DFT results

Task: estimate the MS-PBEl result for NbRu4Al (F-43m).
Answer: density of states within about 0.2 eV of the Fermi level 1.067 states/eV per atom

Task: estimate the PBEsol result for CrFe4Ni3 (C2) (remark: doubtful).
Answer: density of states within about 0.2 eV of the Fermi level 0.986 states/eV per atom, spin polarisation near the Fermi level -31.37 % and largest spin moment on one atom 2.127 μB

Q: What does BLYP give for CaCuBi (P63mc)?
A: The density of states within about 0.2 eV of the Fermi level is 0.061 states/eV per atom.

Task: estimate the HSE06 result for SmPt2Zn2 (P4/mmm) (remark: doubtful: the run may have ended in a false, metastable or unconverged electronic or spin state).
Answer: density of states within about 0.2 eV of the Fermi level 0.377 states/eV per atom and spin polarisation near the Fermi level 3.12 %

Task: estimate the PBEsol result for Mo4Cu3 (Fmmm) ([001] axis strained uniaxially by +3.6%).
Answer: density of states within about 0.2 eV of the Fermi level 0.635 states/eV per atom, energy relative to the unstrained cell 7.176 meV/atom and uniaxial stress, positive in tension 4.528 GPa

Task: estimate the r²SCAN+rVV10 result for CoPd7 (Fm-3m).
Answer: density of states within about 0.2 eV of the Fermi level 0.944 states/eV per atom, spin polarisation near the Fermi level -51.37 % and largest spin moment on one atom 2.369 μB

Q: What does r²SCAN+D3(BJ) give for PtNb2Se6 (C2/m)?
A: The density of states within about 0.2 eV of the Fermi level is 0.174 states/eV per atom.

Task: estimate the PBEsol result for NbCr2InB4 (Pmmm).
Answer: density of states within about 0.2 eV of the Fermi level 0.497 states/eV per atom, shear modulus (Hill average) 112.2 GPa, Young's modulus (Hill average) 287.5 GPa, Poisson's ratio (Hill average) 0.282, longitudinal speed of sound in a polycrystal 7.109 km/s and transverse speed of sound in a polycrystal 3.918 km/s

Task: estimate the vdW-DF3-opt2 result for Cr2C (I4/mcm).
Answer: density of states within about 0.2 eV of the Fermi level 0.878 states/eV per atom

Q: What does PBEsol give for NbCo4Pt (F-43m) ((001) in-plane biaxial strain of -1.5%)?
A: The density of states within about 0.2 eV of the Fermi level is 1.685 states/eV per atom, the spin polarisation near the Fermi level is -63.34 %, the largest spin moment on one atom is 1.056 μB, the magnetocrystalline anisotropy (positive for an easy axis) is -0.158 meV/atom, the magnetocrystalline anisotropy per volume (positive for an easy axis) is -2.152 MJ/m³ and the orbital moment of the most magnetic element is 0.043 μB.

Q: What does r²SCAN-L give for Co2Si (Fm-3m)?
A: The density of states within about 0.2 eV of the Fermi level is 1.416 states/eV per atom, the mean Fermi velocity is 3.015 10⁵ m/s, the spin polarisation near the Fermi level is -28.16 % and the largest spin moment on one atom is 0.176 μB.

Task: estimate the r2SCAN result for HfWTi3C5 (R3m).
Answer: density of states within about 0.2 eV of the Fermi level 0.217 states/eV per atom

Q: What does r²SCAN+D3(BJ) give for SiCP2 (Pmn21)?
A: The density of states within about 0.2 eV of the Fermi level is 0.057 states/eV per atom.

Task: estimate the PBEsol result for BaCoSn3 (I4mm) (shear strain of +2.4% between the [110] and [001] directions).
Answer: density of states within about 0.2 eV of the Fermi level 0.490 states/eV per atom, energy relative to the unstrained cell 1.421 meV/atom and shear stress 0.773 GPa

Q: What does r²SCAN+SOC give for Cu5Zn4Pb (P4/mmm)?
A: The density of states within about 0.2 eV of the Fermi level is 0.266 states/eV per atom.

Q: What does HSE06 give for LaNi (Cmcm) ((001) in-plane biaxial strain of -2%)?
A: The density of states within about 0.2 eV of the Fermi level is 0.626 states/eV per atom and the mean Fermi velocity is 4.905 10⁵ m/s.

Q: What does HSE06 give for CaZn2Si2 (I4/mmm) (on the lattice of CaAu2Si2)?
A: The density of states within about 0.2 eV of the Fermi level is 0.134 states/eV per atom.

Q: What does MS-B86bl give for corundum-type V2O3 (R-3c)?
A: The density of states within about 0.2 eV of the Fermi level is 0.352 states/eV per atom, the spin polarisation near the Fermi level is 100 % and the largest spin moment on one atom is 1.915 μB.
Experiment gives it an ordered moment of 1.2 μB (for V).

Q: What does HSE06+D3(BJ) give for 1T-HfTe2 (P-3m1) ([11-20] axis strained uniaxially by -0.8%)?
A: The density of states within about 0.2 eV of the Fermi level is 0.101 states/eV per atom.

Q: What does rMS-RPBEl give for Pd4Ag2ZnGa (P4/mmm)?
A: The density of states within about 0.2 eV of the Fermi level is 0.274 states/eV per atom.

Task: estimate the HSE06 result for rock-salt YSb (with the lattice vectors of USb).
Answer: density of states within about 0.2 eV of the Fermi level 0.079 states/eV per atom

Q: What does PBEsol give for Y4BiSb3 (Cmmm)?
A: The density of states within about 0.2 eV of the Fermi level is 0.150 states/eV per atom.

Q: What does r²SCAN+D3(BJ)-ATM+SOC give for LaAu4Zn3 (P4/mmm)?
A: The density of states within about 0.2 eV of the Fermi level is 0.457 states/eV per atom.

Task: estimate the LDA result for CsCl-type ThBi.
Answer: density of states within about 0.2 eV of the Fermi level 1.067 states/eV per atom and mean Fermi velocity 3.777 10⁵ m/s

Task: estimate the r2SCAN result for Ba2CuH6 (I4/mmm).
Answer: density of states within about 0.2 eV of the Fermi level 0.148 states/eV per atom

Task: estimate the rMS-RPBEl result for HoCoC (P42/mmc) (at 2.5 GPa).
Answer: density of states within about 0.2 eV of the Fermi level 1.733 states/eV per atom, spin polarisation near the Fermi level -82.03 % and largest spin moment on one atom 3.685 μB

Task: estimate the r²SCAN+SOC result for Ag2Sn (Cmcm).
Answer: density of states within about 0.2 eV of the Fermi level 0.266 states/eV per atom

Task: estimate the MGGAC result for Pt3PdNi4 (Pmm2).
Answer: density of states within about 0.2 eV of the Fermi level 0.821 states/eV per atom, spin polarisation near the Fermi level -55.24 % and largest spin moment on one atom 0.964 μB

Q: What does N12 give for MgAu4In2 (I4/mmm)?
A: The density of states within about 0.2 eV of the Fermi level is 0.282 states/eV per atom.

Task: estimate the PBEsol result for PbZnSbF (P4/nmm).
Answer: density of states within about 0.2 eV of the Fermi level 0.178 states/eV per atom

Q: What does r2SCAN give for Cu2HgPbS2Te2 (Fmm2)?
A: The density of states within about 0.2 eV of the Fermi level is 0.352 states/eV per atom.

Q: What does rev-vdW-DF2 give for TiSe2 (P63mc)?
A: The density of states within about 0.2 eV of the Fermi level is 0.347 states/eV per atom.